We ran DFT (LDA) on TaZr3Si2 in Fmm2, orthorhombic and found that its DOS within ~0.4 eV of EF is 0.486 states/eV per atom. When substitutional mercury on the gallium site (site 4 of 6) in AlGa3N3As in Pm, monoclinic (1 in 12) is calculated with HSE12s, the DOS within ~0.4 eV of EF is 0.036 states/eV per atom.